| crystal | case | method | remark | peak retarding force on the recoiling nitrogen atom [eV/Å] | vertical distance risen by N at the point of strongest force [Å] | θ<sub>exit</sub> (from the surface normal, as the N comes clear) [°] | kinetic energy of N parallel to the surface at the moment of escape [eV] | kinetic energy of the substrate when N clears the surface [eV] | maximum slab-atom displacement d<sub>max</sub> as the N clears the surface [Å] |
|---|---|---|---|---|---|---|---|---|---|
| initially clean Cu(111) surface with N at a coverage of 13.7 × 10¹⁴ cm⁻² | recoil ejection of N from the surface, kick along the outward normal to the N atom, which has 4 N-Cu bonds to the surface and is outermost, 0.66 nm² cell at 0 K, one trajectory after a recoil of 6.271 eV | r2SCAN molecular dynamics | may be off, as the trajectory didn't conserve energy well | 3.88 | 0.71 | 25 | 0.07 | 0.49 | 0.46 |